DFT-PBEsol gives Re2FeSn3 [Cmmm] (on the lattice of Mn2FeSn3) a net spin moment of 0.4 Bohr magnetons per atom.
DFT-PBEsol gives tetragonal CrLi8 [I4/mmm] a net spin moment of 0.5 Bohr magnetons per atom.
PBEsol+SOC gives D019 Fe3Ga [P63/mmc] (+1.6% biaxial strain in the (10-10) plane) a net spin moment of 1.6 Bohr magnetons per atom.
BEEF-vdW gives rhombohedral YMn2Hg [R3m] a net spin moment of 1.2 Bohr magnetons per atom.
r2SCAN+D3(BJ) predicts that trigonal CaMgVI6 [P312] (biaxially strained by +2% in the (0001) plane) has a net spin moment of 0.3 Bohr magnetons per atom.
BEEF-vdW predicts that BaCu3O4 [Cmmm] (+4.5% uniaxial strain along [001]) has a net spin moment of 0.1 Bohr magnetons per atom.
DFT-PBEsol gives CoAlF5 [Immm] a net spin moment of 0.4 Bohr magnetons per atom.
r2SCAN+rVV10 predicts that orthorhombic CrAu5 [Cmmm] (biaxially strained by -2.25% in the (001) plane) has a net spin moment of 0.0 Bohr magnetons per atom.
hybrid DFT (HSE06) gives tetragonal FePdCu2 [P4mm] a net spin moment of 0.9 Bohr magnetons per atom.
r2SCAN+rVV10 predicts that tetragonal Fe2Co4AlGaC2 [I4/mmm] has a net spin moment of 0.8 Bohr magnetons per atom.
rev-vdW-DF2 predicts that tetragonal CuFeI4 [I-4] (remark: not the ground state) has a net spin moment of 0.8 Bohr magnetons per atom.
DFT-PBEsol gives tetragonal PtNi2Co3 [P4/mmm] a net spin moment of 1.1 Bohr magnetons per atom.
r2SCAN+rVV10 predicts that trigonal Sr3Fe2PbO9 [P-3m1] has a net spin moment of 0.5 Bohr magnetons per atom.
MN15-L predicts that LaNiO2 [P4/mmm] (-3% biaxial strain in the (100) plane, other dimensions held) has a net spin moment of 0.2 Bohr magnetons per atom.
TASK predicts that NbMo2In9 [Fmmm] has a net spin moment of 0.2 Bohr magnetons per atom.
hybrid DFT (HSE06) predicts that antiperovskite Co3MgC (remark: doubtful: the run may have ended in a false, metastable or unconverged electronic or spin state) has a net spin moment of 1.1 Bohr magnetons per atom.
rSCAN gives MnCoSi4 [P4/mmm] a net spin moment of 0.1 Bohr magnetons per atom.
BEEF-vdW gives perovskite GdScO3 (uniaxially strained by -3% along [001]) a net spin moment of 1.4 Bohr magnetons per atom.
MS0 gives orthorhombic Fe2CoPd [Cmmm] a net spin moment of 2.0 Bohr magnetons per atom.
HISS gives hexagonal Ni3In (uniaxially strained by -1.6% along [1-100]) (remark: doubtful: the cell isn't fully relaxed) a net spin moment of 0.7 Bohr magnetons per atom.
HISS predicts that cubic CoRh7 [Fm-3m] (remark: not the ground state) has a net spin moment of 0.4 Bohr magnetons per atom.
SCAN+rVV10 gives trigonal AgCuF6 [P312] ([11-20]–[1-100] shear strain: +3.6%) a net spin moment of 0.0 Bohr magnetons per atom.
DFT (r2SCAN) predicts that orthorhombic Pt5Ni [Amm2] has a net spin moment of 0.5 Bohr magnetons per atom.
OFR2 gives tetragonal Ti4CoPd [P4/mmm] a net spin moment of 0.1 Bohr magnetons per atom.